First-principles data

Si(110):H, those unreacted Si-H bonds that were held in place (9 per cell) around the step H* + H* → H2(g) (at two bonded surface atoms (Si-H and Ge-H)), 1.3 nm² per periodic cell
functional: finite-field PBEsol
remark: not checked against measurements; each bond is taken as a local mode
total IR intensity of their stretching modes before the reaction step (electric field normal to the surface): 69 km/mol